Computed values

With PBEsol ΔSCF on r2SCAN+rVV10 geometries, we obtain for a surface As atom (bonded to H and 3 Ga; 0.4 Å below the adsorbate-free surface's top heavy atom) beside the adsorbed product of the step MeOH → OMe* + H* (MeOH dissociates at a bond to H) on bare GaAs(110) (coverage 0.74 per nm²) (remark: its lab check passed, but had no case like this; its calibration, in a metal, may not carry over; the product may have lower forms) an As 3d5/2 core-level binding energy (CLBE, from the surface's pre-adsorption vacuum level, aligned to one measured peak) of 46.32 eV.